First-principles data

DFT (PBE) run on TaW (space group Cmmm) finished: DOS near E_F (about ±0.4 eV) = 0.734 states/eV per atom
DFT-LDA run on Si3GeSn2 (space group Cm) finished: E_f = 0.10 eV/atom
HSE06@PBE run on Ga3AlP4 (space group P3m1), on the lattice of Ga3AlAs4 finished: computed E_g^dir = 1.772 eV
PBE+D3(BJ) run on Ga5NP3As (space group Cm) (remark: doubtful: it includes the strain energy of another functional's geometry) finished: E_f = -0.31 eV/atom
DFT (PBEsol) run on LaIn6 (space group P4/nbm), +1.5% uniaxial strain along [100] finished: volume = 26.7 Å3/atom
DFT (PBEsol) run on Pd3Au3Sn2 (space group Pmm2, orthorhombic) finished: volume = 16.9 Å3/atom
DFT (PBE) run on In4PAs2Sb (space group Pm, monoclinic) (remark: doubtful) finished: Debye characteristic temperature from elastic data = 227.7 K
r2SCAN meta-GGA run on BaCa4V5O15 (space group P1, triclinic) finished: magnetic moment per atom = 0.11 Bohr magnetons per atom
HSE06@PBE run on NaLiTa2O6 (space group R3) finished: computed energy band gap = 5.21 eV
DFT-LDA run on CoAl2 (space group Cmmm, orthorhombic), at 10 GPa finished: largest Co–ligand distance in the first coordination shell = 2.959 Å, volume strain ε_V = -5.475 %
SevenNet-l3i5 (machine-learned potential) run on Nb6CoCu (space group Pm-3), -1.6% uniaxial strain along [001] finished: volume = 16.7 Å3/atom
PBE+D3(BJ) run on SiC3 (space group Pmm2, orthorhombic) finished: computed energy band gap = 0.96 eV